{"formula": "amorphous SiO2 with 4.1 OH/nm²", "case": "reaction O-H* + Ru(EtCp)2 → O-Ru(EtCp)* + EtCpH (Ru(EtCp)2 = bis(ethylcyclopentadienyl)ruthenium) at a full inhibitor layer of butyl(dimethylamino)dimethylsilane (bound by SiMe2(nBu)(NMe2) + H* → SiC6H15* + C2H7N; 2.1 per nm²), surface cell area 1.45 nm², p = 10 Pa", "xc": "transition-state theory on r2SCAN+rVV10", "remark": "not checked against measurements; one patch of a glass that a learned potential made; the separated products may be too high; the slab has a lower form; with estimated vibrations", "log10(ν_des / s⁻¹) of the gaseous product at 250 °C": 20.5, "log10 k_des (k_des in s⁻¹) for the gaseous product at 250 °C": 12.6}